HISS run on As₃B₅Sb₂ (C2) finished: mean electron effective mass = 0.27 m_e
WC run on KTlSe3 (Cmc21) finished: mean electron effective mass = 0.26 m_e
r²SCAN+D3(BJ)-ATM run on GaIn₃N₅Sc (Imm2) finished: mean electron effective mass = 0.13 m_e
PBEsol+D3(BJ) run on B₂BaBiO₇Sb (R3) finished: mean electron effective mass = 0.57 m_e
r2SCAN meta-GGA run on AlGaInP₃ (Cm) (remark: doubtful) finished: mean electron effective mass = 0.26 m_e
HISS run on NaSnBr₃ (sodium tin tribromide) (Cmc2₁), freestanding sheet, 2 layers finished: mean electron effective mass = 0.39 m_e
r²SCAN+D3(BJ) run on NbS₁₀Ta₂V (Pm) finished: mean electron effective mass = 1.11 m_e
r2SCAN meta-GGA run on AgCuHf₂K₂S₆ (Amm2) (remark: doubtful) finished: mean electron effective mass = 0.75 m_e